Computed values

| compound | symmetry | case | lab value | theory | remark | result |
|---|---|---|---|---|---|---|
| cubic calcium metastannate | - | - | - | WC | doubtful | harmonic mean of the directional hole effective masses 1.028 mₑ |
| Rb2Te (dirubidium telluride) | P6_3/mmc | under an applied pressure of 1.5 GPa | - | DFT (LDA) | - | harmonic mean of the directional hole effective masses 0.392 mₑ |
| MgO8W2Zn | P2 | -2% equibiaxial strain in (001) | - | DFT-PBE | doubtful | harmonic mean of the directional hole effective masses 2.285 mₑ |
| SnSi7C8 | R3m | +3.6% shear strain between [0001] and [1-100] | - | GFN1-xTB (tight binding) | - | harmonic mean of the directional hole effective masses 1.303 mₑ |
| Sc4GaB2N7 | Cm | on the lattice of Sc4InB2N7 | - | DFT-PBE | doubtful | harmonic mean of the directional hole effective masses 0.725 mₑ |
| TiO2-II | Pbcn | +3% biaxial strain in the (010) plane, other dimensions held | unstrained TiO2 (anatase, I41/amd): hole mass = 0.8 m_e | GFN1-xTB (tight binding) | - | harmonic mean of the directional hole effective masses 1.085 mₑ; E_strained − E_unstrained 17.12 meV atom⁻¹; average in-plane stress (σxx + σyy)/2 (tensile > 0) 9.240 GPa |
| Ga6AlP3As4 | R3m | -1.5% uniaxial strain along [11-20] | - | AM05 | - | harmonic mean of the directional hole effective masses 0.177 mₑ |
| Cu2GaInO4 | P-3m1 | -1% equibiaxial strain in (10-10) | - | DFT-PBE | doubtful | harmonic mean of the directional hole effective masses 2.984 mₑ |
| ordered Sc0.5Al0.5N | C2/m | - | - | DFT-PBE | - | harmonic mean of the directional hole effective masses 0.423 mₑ |
| theta-aluminum(III) oxide | C2/m | under an applied pressure of 2.5 GPa | - | optB88-vdW | - | harmonic mean of the directional hole effective masses 3.836 mₑ |
| GaN6Sc4Y | Cm | +1% equibiaxial strain in (100) | - | DFT-PBEsol | - | harmonic mean of the directional hole effective masses 0.418 mₑ; E_strained − E_unstrained 2.928 meV atom⁻¹; average in-plane stress (σxx + σyy)/2 (tensile > 0) 4.203 GPa |
| Na4SnO4 | P-1 | +2% uniaxial strain along [001], other dimensions held | - | DFT-PBE | doubtful | harmonic mean of the directional hole effective masses 7.569 mₑ |
| LaLuO3 (lanthanum lutetium oxide) | C2/m | +1% [100] uniaxial strain | - | DFT-PBEsol | doubtful | harmonic mean of the directional hole effective masses 2.071 mₑ |
| Ba3Hf2O9Zr | P4/mmm | - | - | DFT (LDA) | doubtful | harmonic mean of the directional hole effective masses 1.187 mₑ |
| O4Sn3Zn | P4mm | - | - | rVV10 | - | harmonic mean of the directional hole effective masses 0.988 mₑ |
| Sc2O3 | R-3c | at 2 GPa | - | DFT-PBEsol | doubtful | harmonic mean of the directional hole effective masses 1.328 mₑ |